Computed values

formula; case; functional; remark; activation barrier from the separately adsorbed reactants [eV]; reverse activation barrier from the separately adsorbed products [eV]
reaction of adsorbed CH3CH2OH with adsorbed Cl to give adsorbed CH3CH2O and adsorbed HCl on Ir(111) pre-covered with 7.8 Cl atoms per nm²; cell cross-section 1.03 nm^2; r²SCAN+rVV10//rev-vdW-DF2; "the same calculation in rev-vdW-DF2 missed its lab check on clean surfaces' barriers; the layer rearranges into a higher form than its reference, and a lower one may exist; the barrier may be too high, as the path starts above the reactants' lowest state; the search may have missed a lower arrangement of the layer"; 1.66; 0.50